Computed values

We ran hybrid DFT (HSE06) on AgBaScTe3 [Cmcm, orthorhombic] (remark: with a line 94% as strong at 74 cm⁻¹) and found that its ω of the strongest Raman mode in HSE06 is 136 cm⁻¹.
We ran DFT (r2SCAN) on the (101) surface of Fe5Ga2Si [P4/mmm] and found that its surface energy σ is 1.71 J m-2.